First-principles data

crystal, symmetry, case, method, result
InNa4Br5(100) surface, No. 87, 9.6 Å film, PET-MAD-S 1.6+D3(BJ) (machine-learned potential), surface energy per unit area 0.3 J/m^2
Pt3Si, C2/m, "Fe substituting for Pt (site 1 of 3), 16.7% Fe", TM, DOS within ~0.4 eV of EF 0.471 states/eV per atom; DOS spin polarization near EF -28.35 %; net spin magnetic moment per cell 2.228 μ_B; highest spin moment of any atom 2.181 μ_B
Mo4V3(100) surface, No. 139, 4.6 Å film, r²SCAN, mean NN distance 2.527 angstrom; geometric slab thickness excluding atomic radii 2.953 angstrom; minimum distance between any two atoms 2.496 angstrom
MoV4, -, "slab model of the (0001) surface, about 9 Å thick ({111} on the underlying cubic axes), with Nb for the outermost V", HSE, work function Φ 3.2 eV